Task: estimate the PBE+D3(BJ) result for trigonal MoSTe (space group P-3m1) (-3% (0001) biaxial strain).
Answer: unit cell dimension a 3.219 Å, cell length c 13.10 Å, density 7.222 g/cc, average distance from each atom to its closest neighbor 2.497 Å, distance from sulfur to the closest atom in its first coordination shell 2.396 Å and largest S–ligand distance in the first coordination shell 2.396 Å

Q: What does rev-vdW-DF2 give for monoclinic MoSnS₄ (space group P2/m)?
A: The unit cell dimension a is 5.499 Å, the unit-cell parameter b is 3.452 Å, the cell length c is 6.528 Å, the density is 4.599 g/cc, the average distance from each atom to its closest neighbor is 2.448 Å and the interaxial angle β in the conventional cell is 92.18 deg.